With r²SCAN, we obtain for LaNi3Si2 (space group P63/mmc) a formation energy of -0.69 eV per atom. With r²SCAN, we obtain for CaF4Mg (space group Cmc21) a formation energy of -3.98 eV per atom. With r²SCAN, we obtain for LaRu2Zn2C (space group P4/mmm) a mean atomic volume of 15.8 Å3/atom. With r2SCAN+rVV10, we obtain for K3Ce2ErS6 (space group C2/m) an E(VB) − E(VB−1) in the spin channel of the valence-band maximum of 0.00 eV and an E_VBM − E_VBM(opposite spin) of 2.05 eV. With r²SCAN, we obtain for Pd5Au2Sn (space group I4/mmm) an interband ε2 averaged over 800–2500 nm of 67. With r²SCAN, we obtain for Ca3Ga4Ge2 (space group P-62m) a N(EF) of 0.36 per eV per atom. With r²SCAN, we obtain for O12Sc6Tc (space group R-3) a computed smallest direct gap of 0.52 eV. Calculations on perovskite manganese metastannate (space group Pnma) with r2SCAN+U yield a largest spin magnetic moment in an atom-centered sphere of 4.20 Bohr magnetons, an average spin splitting in the highest 1 eV of occupied states of 0.018 eV, an average spin splitting in the lowest 1 eV of unoccupied states of 0.002 eV and an E(best non-AM order) − E(best AM order) of 1.5 meV per magnetic atom.